First-principles data

| Compound | Space group | Theory | Remark | Result |
|---|---|---|---|---|
| TlCuUS4 | P21/m | r2SCAN | - | density of states at the Fermi level with spin-orbit coupling 0.22 per eV per atom |
| LaAg3(CN)6·3H2O | P63/mcm | r²SCAN+rVV10 | - | H quadrupolar coupling magnitude 0.264 MHz; highest NQR transition frequency for H 0.207 MHz |
| BiPaSe4 | P2/m | r²SCAN+rVV10 shifted to the HSE06 gap | - | 589 nm index of refraction with vibration direction approximately normal to (100) 2.88; refractive index along the b axis at 589 nm 3.57; refractive index (589 nm, 3° from c) 3.75 |
| K3BrF6 | P21/c | r2SCAN | - | formation energy from the elements -2.2 eV/atom |
| Sr4Cu3Zn | Pmm2 | r2SCAN | - | shortest Cu–Cu bond length 2.49 angstrom; nearest-neighbour Cu–Zn distance 2.53 angstrom; nearest-neighbour Sr–Cu distance 3.13 angstrom; nearest-neighbour Sr–Zn distance 3.22 angstrom |
| FeNiRh4Al2 | P4/mmm | r2SCAN | - | avg. Bader charge (Fe) 0.75 e; avg. Bader charge (Ni) 0.23 e; avg. Bader charge (Rh) -1.24 e; avg. Bader charge (Al) 2.00 e |
| La2Pd3CuSb4 | P-4m2 | r2SCAN | - | ε2^inter(0.5 eV) 68; ε2^inter(0.75 eV) 37; ε2^inter(1 eV) 21; ε2^inter(1.25 eV) 15; ε2^inter(1.5 eV) 15; ε2^inter(2 eV) 18 |
| Sc3Ru | Pnma | r2SCAN | - | real part of the dielectric function at 633 nm 3.2; imaginary part of the dielectric constant at a wavelength of 633 nm 18 |
| Fe2Rh4ZnAl | P4/mmm | r2SCAN | - | nearest-neighbour Fe–Rh distance 2.57 angstrom; nearest-neighbour Rh–Al distance 2.57 angstrom; nearest-neighbour Rh–Zn distance 2.59 angstrom |
| BaSr2F7 | C2/m | r2SCAN | - | electron density-of-states effective mass 8.6 m0; effective density of states for electrons at T = 300 K 6.3e+20 per cm³; effective mass (holes) 8.6 m0; mh* (DOS) 4.1 m0; valence band effective density of states Nv at 300 K 2.1e+20 per cm³; energy separation to the next valence band of the same spin 0.14 eV |
| Zr2Ni2Ge | C2/c | r2SCAN | - | ⟨V_Bader⟩(Zr) 14.6 Å3; ⟨V_Bader⟩(Ni) 15.7 Å3; ⟨V_Bader⟩(Ge) 18.4 Å3 |
| K2Mn2O3 | P21/c | r²SCAN+U | - | ratio of bulk to shear moduli (K/G) 2.74; speed of sound (longitudinal) 5.35 km/s; transverse speed of sound 2.65 km/s; average speed of sound 2.98 km/s; Debye temperature θD 352 K; minimum phonon thermal conductivity 0.94 W m⁻¹ K⁻¹ |
| Li6Ce4F19 | I23 | r²SCAN+U | - | cell volume per atom 11 Å³/atom |
| Ba2LaGeS5 | Cmc21 | r²SCAN+rVV10 | metallic, and in good metals electrons carry most of the heat | ratio of bulk to shear moduli (K/G) 1.92; speed of sound (longitudinal) 4.10 km/s; transverse speed of sound 2.27 km/s; average speed of sound 2.53 km/s; Debye temperature θD 249 K; minimum phonon thermal conductivity 0.53 W m⁻¹ K⁻¹ |
| Ta2CuGa3 | P63/mmc | r2SCAN | - | Ta-5d N(EF) per eV per Ta atom 0.36; Cu-3d N(EF) per eV per Cu atom 0.055; Ga-4s N(EF) per eV per Ga atom 0.004; Ga-4p N(EF) per eV per Ga atom 0.057 |
| KSrPuBr6 | P-31c | r²SCAN+U | - | nearest-neighbour Pu–Br distance 2.89 angstrom; nearest-neighbour Sr–Br distance 3.05 angstrom; nearest-neighbour K–Br distance 3.32 angstrom |
| Y3ZnIn3Ge2 | P-62m | r2SCAN | - | ρ × λ (worst axis) 30.9 ×10⁻¹⁶ Ω m² |
| Au2I6Br | P-1 | r²SCAN+rVV10 | - | calculated VBM–CBM gap 0.0 eV |
| Ti2WZn | Fm-3m | r2SCAN | - | unscreened Drude plasma frequency ħω_p 4.24 eV; lowest bulk plasmon energy 15.25 eV; plasmonic quality factor −ε1/ε2 at 633 nm 0.17; solar absorptance of an opaque sample 39 %; visible transmittance T_vis at a film thickness of 10 nm 19 %; interband ε2 averaged over 800–2500 nm 39 |
| GdYPBr2 | P3m1 | r²SCAN+rVV10 | - | electric field gradient (EFG) Vzz at gadolinium nuclei 0.20 ×10²¹ V/m²; electric field gradient asymmetry η at the gadolinium nucleus 0.62; Gd quadrupolar coupling magnitude 6.16 MHz; highest NQR transition frequency for Gd 3.27 MHz; electric field gradient (EFG) Vzz at yttrium nuclei 0.37 ×10²¹ V/m²; electric field gradient asymmetry η at the yttrium nucleus 0.17 |
| PtAgAu6 | P4/mmm | r2SCAN | - | n(Pt 5d) per atom summed over filled states 9.2; Pt 5d-band center vs. EF (occupied states) -2.32 eV; n(Ag 4d) per atom summed over filled states 9.9; Ag 4d-band center vs. EF (occupied states) -4.51 eV; n(Au 5d) per atom summed over filled states 9.8; Au 5d-band center vs. EF (occupied states) -4.17 eV |
| NbNiAl2 | P4/mmm | r2SCAN | - | formation energy from the elements -0.5 eV/atom |
| NaYbIrH6 | F-43m | r2SCAN | - | highest NQR transition frequency for H 0.060 MHz |
| Cs2TaSeCl5 | I4mm | r²SCAN+rVV10 | - | electron density-of-states effective mass 3.0 m0; effective density of states for electrons at T = 300 K 1.3e+20 per cm³; spacing of the two lowest CBs 0.48 eV; effective mass (holes) 1.8 m0; mh* (DOS) 2.8 m0; valence band effective density of states Nv at 300 K 1.2e+20 per cm³ |
| LaScP | P4/nmm | r2SCAN | - | ε2^inter(3 eV) 8.6; ε2^inter(5 eV) 8.4 |
| PtCuZn2 | Pmmn | r2SCAN | - | compression modulus 159 GPa |
| Ba2Ag2Au15 | R-3m | r2SCAN | - | shortest Ag–Ag bond length 2.74 angstrom; shortest Au–Au bond length 2.79 angstrom; nearest-neighbour Ba–Au distance 3.42 angstrom |
| BaNiCuAs2 | I-4m2 | r2SCAN | - | C_abs/V of a small sphere in water (400–700 nm) 22 μm²/μm³; C_abs/V of a small sphere in water (700–1350 nm) 14 μm²/μm³ |
| YMg3Cu3 | P63/m | r2SCAN | - | shortest Cu–Cu bond length 2.60 angstrom; nearest-neighbour Mg–Cu distance 2.64 angstrom; nearest-neighbour Y–Cu distance 2.82 angstrom |
| C13H19BO3 | P-1 | r²SCAN+rVV10 | - | nearest-neighbour H–O distance 0.98 angstrom; nearest-neighbour C–H distance 1.08 angstrom; nearest-neighbour B–O distance 1.35 angstrom; shortest C–C bond length 1.39 angstrom; nearest-neighbour C–O distance 1.41 angstrom |
| RbFeScS3 | Cmcm | r2SCAN | - | cell volume per atom 24 Å³/atom |
| MgRu2Al2 | P4/mbm | r2SCAN | - | lightness in the CIE L*a*b* color space 76; CIELAB a* 1; CIELAB b* 13; chroma C* 13 |